Simulation summary

We ran r²SCAN on Ac2SF4 in R-3m and found that its avg. Bader charge (Ac) is 2.39 e, its avg. Bader charge (S) is -1.42 e and its avg. Bader charge (F) is -0.84 e.

We ran r²SCAN+U on CoGa2GeO6 in C2/c and found that its avg. Bader charge (Co) is 1.42 e, its avg. Bader charge (Ga) is 1.95 e, its avg. Bader charge (Ge) is 2.57 e and its avg. Bader charge (O) is -1.31 e.

When Cu₅Zn in C2/m is calculated with r²SCAN, the avg. Bader charge (Cu) is -0.05 e and the avg. Bader charge (Zn) is 0.24 e.

We ran r²SCAN on YAlO3 in Pnma and found that its avg. Bader charge (Y) is 2.24 e, its avg. Bader charge (Al) is 2.59 e and its avg. Bader charge (O) is -1.61 e.

We ran r²SCAN on Mg₅TiAu₆ in Immm and found that its avg. Bader charge (Mg) is 1.62 e, its avg. Bader charge (Ti) is 1.55 e and its avg. Bader charge (Au) is -1.61 e.

When Hf₃Zr₂Si₄ in P2₁/c is calculated with r²SCAN, the avg. Bader charge (Hf) is 1.24 e, the avg. Bader charge (Zr) is 1.40 e and the avg. Bader charge (Si) is -1.63 e.

When ZrTiMoPt in F4̄3m is calculated with r²SCAN, the avg. Bader charge (Zr) is 1.49 e, the avg. Bader charge (Ti) is 1.36 e, the avg. Bader charge (Mo) is -0.74 e and the avg. Bader charge (Pt) is -2.11 e.

When C₁₀H₁₂MnN₂O₆ in C2/c is calculated with r²SCAN+rVV10, the avg. Bader charge (N) is -1.31 e, the avg. Bader charge (H) is 0.13 e, the avg. Bader charge (Mn) is 1.63 e, the avg. Bader charge (C) is 0.72 e and the avg. Bader charge (O) is -1.30 e.

When AmB4O7 in Pmn21 is calculated with r²SCAN, the avg. Bader charge (Am) is 1.64 e, the avg. Bader charge (B) is 2.44 e and the avg. Bader charge (O) is -1.63 e.

We ran r²SCAN on SrPt₅Sb₂ in Immm and found that its avg. Bader charge (Sr) is 1.45 e, its avg. Bader charge (Pt) is -0.56 e and its avg. Bader charge (Sb) is 0.69 e.

When CaAg₂CrF₈ in P2/m is calculated with r²SCAN+U, the avg. Bader charge (Ag) is 1.06 e, the avg. Bader charge (Ca) is 1.70 e, the avg. Bader charge (Cr) is 2.08 e and the avg. Bader charge (F) is -0.74 e.

When AuGeTe₄ in C2/m is calculated with r²SCAN+rVV10, the avg. Bader charge (Au) is -0.28 e, the avg. Bader charge (Ge) is 0.34 e and the avg. Bader charge (Te) is -0.01 e.